Computed values

compound  symmetry  case  method  remark  result
B3 Nb2 Zr2  C2/m  -  DFT-PBEsol  without LO-TO splitting  top zone-centre optical mode 613 cm^-1
Lu5TiZn6  Immm  -  PBEsol+DMFT  doubtful: the result may owe much to the strain of another method's geometry  largest lasting magnetic moment of any d shell in the paramagnetic regime 0.977 Bohr magnetons; largest instantaneous d-electron local moment 1.916 Bohr magnetons; quasiparticle mass enhancement factor m*/m_b 1.371
Ag1 Zn5  Cmmm  -  DFT-r2SCAN  -  DOS near E_F (about ±0.2 eV) 0.276 states/eV per atom
OsCl4  Cmmm  +2% biaxial strain in the (001) plane  BEEF-vdW  -  average volume per atom 27.6 Å³/atom